- substrate-free ZrO2 film 6 cation layers thick, cut parallel to the (100) plane of the antipolar Pbca crystal, indices based on a 10.1 × 5.3 × 5.1 Å unit cell, -1.5% in-plane biaxial strain, no adsorbates: one-shot HSE06 on r2SCAN+rVV10 orbitals and geometries (remark: not checked against measurements; the k-mesh can miss a band edge) EA (bulk band edge, mean of both faces) 2.81 eV
- unsupported (111) nanosheet comprising 5 cationic layers of orthorhombic Pbcn-Hf0.5Zr0.5O2, (hkl) in the 4.9 × 5.7 × 5.2 Å cell setting, Hf/Zr ordered in alternate planes, in-plane εxx = εyy = +1.5%, no adsorbates: r2SCAN+rVV10 (remark: not checked against measurements; the k-mesh can miss a band edge) depth of the bulk conduction band minimum below the higher of the two surface vacuum levels 2.67 eV, electron affinity from the bulk CBM at the surface with the lower vacuum level 2.56 eV
- 2-cation-layer rutile (P42/mnm) TiO2(101) slab in vacuum, adsorbate-free: HSE06 on r2SCAN+rVV10 geometries (remark: not checked against measurements; the k-mesh can miss a band edge) EA (bulk band edge, mean of both faces) 3.83 eV
- T-phase (P42/nmc) HfO2 (101) film with 5 layers of metal ions and vacuum on both sides, indices for (a, b, c) = (3.6, 3.6, 5.2) Å, 4 H2O(ads) per 45 Å² on each side: one-shot HSE06 on r2SCAN+rVV10 orbitals and geometries (remark: not checked against measurements; it may have no barrier to the lower form; some molecules are loosely bound and turn easily; sensitive to the arrangement of H; only metastable; the k-mesh can miss a band edge) depth of the bulk conduction band minimum below the higher of the two surface vacuum levels 0.85 eV, electron affinity from the bulk CBM at the surface with the lower vacuum level 0.61 eV
- free-standing (100) film of 5 cation layers cut from body-centred tetragonal (P42/mnm) AlN, orientation given in the axes of a 5.3 × 5.3 × 3.1 Å cell, both faces clean: HSE06 on r2SCAN+rVV10 geometries (remark: not checked against measurements; the k-mesh can miss a band edge) EA (bulk band edge, mean of both faces) 1.43 eV
- freestanding (111)-oriented cubic fluorite CeO2 (Fm-3m) film 6 cation layers thick, adsorbate-free: one-shot HSE06 on r2SCAN+rVV10 orbitals and geometries (remark: not checked against measurements; one-shot gaps come out too wide in this compound; the k-mesh can miss a band edge) EA (average of both surfaces) 2.76 eV, calculated electronic band gap (counting any surface states) 4.41 eV
- 6-cation-layer rutile (P42/mnm) SnO2(101) slab in vacuum, 1 HF adsorbed on each surface per 27 Å² cell: one-shot HSE06 on r2SCAN+rVV10 orbitals and geometries (remark: not checked against measurements; sensitive to the arrangement of H; a one-shot gap may be too wide; the k-mesh can miss a band edge) EA (bulk band edge, mean of both faces) 6.41 eV
- cubic ZnO (110) slab model (rock salt, Fm-3m, 7 cation layers, no substrate), adsorbate-free: HSE06 on r2SCAN+rVV10 geometries (remark: not checked against measurements; it may have no barrier to the lower form; only metastable; the k-mesh can miss a band edge) EA (bulk band edge, mean of both faces) 3.53 eV
- isolated slab of 8 cation layers cleaved from bulk α-Al2O3 (corundum, R-3c) along the (01-12) plane, atomic oxygen chemisorbed as peroxide, 1 per side in each 24 Å² surface cell, axes of the 4.8 × 4.8 × 13.0 Å cell: one-shot HSE06 on r2SCAN+rVV10 orbitals and geometries (remark: not checked against measurements; the k-mesh can miss a band edge) EA (bulk band edge, mean of both faces) 1.44 eV
- 9-cation-layer rutile (P42/mnm) GeO2(001) slab in vacuum, adsorbate-free: one-shot HSE06 on r2SCAN+rVV10 orbitals and geometries (remark: not checked against measurements; the k-mesh can miss a band edge) EA (bulk band edge, mean of both faces) 4.33 eV